| Compound | Symmetry | System | Method | Remark | Result |
|---|---|---|---|---|---|
| RbYCr2O6 | P4/mmm | spins alternating (100) planes | HSE06 | doubtful: the step to a band edge, which was taken from another method's bands, may not hold here | calculated Eg 0.62 eV |
| CuCd intermetallic | Pm-3m | - | optB88-vdW | - | volume per atom 16.2 A^3/atom |
| nickel zinc oxide Ni4ZnO5 | Immm | - | PBE | - | calculated Eg 0.00 eV |
| nickel dichloride | - | freestanding sheet, isotropic in-plane strain of -1.2% | r2SCAN | - | net magnetic moment μ 0.67 μ_B/atom |